an extra Ag atom in fluorosilicate glass (SiOF) with 7% F, charge +1, mean over cells by r2SCAN+rVV10 on r2SCAN geometries (remark: not checked against measurements; the glass is a bond-switching model) => barrier to migrate 10 Å from its lowest site 0.53 eV
diffusion of the pair of substitutional Ru and a vacancy on Al sites along the Σ5 (310)[001] symmetric tilt grain boundary in CsCl-type IrAl by RPBE (remark: not checked against measurements; a path might leave an antisite behind; not relaxed in its magnetic state) => migration barrier (along [1-30]) 4.29 eV, migration barrier in the easiest direction minus the bulk's -2.49 eV, migration barrier in the easiest direction minus the bulk's, plus the segregation energy -3.25 eV
SiO2(101)-supported In_3 (α-cristobalite phase, 2.4 –OSiMe3 and 2.4 –OH per nm² of surface), unreacted with the surface by r2SCAN+rVV10 (remark: this method missed its lab check; may include a change of the surface itself; an atom lies within the surface; the flat form isn't level) => energy of the heaped or upright form less the flat-lying form -0.33 eV
a-In-Zn-O (cation ratio In:Zn = 1:5), Zn atom (neighbours O at 1.97, 1.98 and 2.01 Å; H at 1.64 Å; nearest metal Zn at 2.93 Å; 1.64 Å from the defect) at an O vacancy holding one H (charge -1; as H on metal; the missing O was bonded to 2 In and 2 Zn; nearest metals Zn at 1.8 Å, Zn at 2.0 Å, In at 2.3 Å, In at 2.7 Å and Zn at 3.4 Å) by HSE06 on r2SCAN geometries (remark: such values missed their lab check; a learned potential made the glass; it may ionize in a larger cell; metals trap two of the electrons, and in HSE06 such forms are almost never as stable as charge +1) => quadrupole coupling C_Q of ⁶⁷Zn -9.3 MHz, field-gradient asymmetry η 0.35
Ru(0001) surface with a monolayer of hydrogen adsorbed at fcc hollow sites, In atom (bonded to 3 Cl, and to Ru of the surface) of intact adsorbed InCl3, coverage 0.99 per nm² by RPBE ΔSCF on r2SCAN+rVV10 geometries (remark: not checked against measurements) => core-level In 3d5/2 binding-energy shift (relative to In bonded to 3 Cl in gaseous InCl3, after adding the adsorbate-free surface's work function) -4.17 eV
Cu at the Σ3 (111)[1-10] symmetric tilt grain boundary in bcc W, interstitial, 1.44 solute atoms per nm² by r2SCAN + Landauer transport (remark: this method missed its lab check on pure metals' clean boundaries; may not be converged) => specific resistance added to the clean boundary's -0.17 fΩ m², specific resistance 1.30 fΩ m², mean electron reflection probability 52.3 %, Landauer conductance per area 0.4034 ×10¹⁵ S/m²
zincblende gallium arsenide, chromium-on-gallium substitution, neutral, 3 unpaired electrons by HSE06 hybrid DFT (remark: rough, as its electronic state depends on the k-points) => distance from Cr to As (the 4 nearest As) 2.47 Å
gas-phase dissociative ionization e⁻ + AlMe2(dmae) → AlMe(dmae) + CH3⁺ + 2 e⁻, dmae: 2-dimethylaminoethoxo by CCSD(T)//ωB97X-D3(BJ) (remark: not checked against measurements) => thermochemical threshold energy at 0 K 13.50 eV